First-principles data

[PBEsol] α-cristobalite SiO2(101) with 4.9 single silanols per nm², band of the Mo-O stretch of O bonded to Mo and Si (mixed with the Si-O stretch of O bonded to Mo and Si; one mode per cell) at the reacting site before the step O-MoCl4* + SiH4 → O-MoHCl3* + SiH3Cl (earlier: MoCl5 binds at O-H and loses Cl as HCl), 1.6 nm² cell (remark: such values missed their lab check in r2SCAN+rVV10): harmonic vibrational wavenumber ν̃ = 953 cm^-1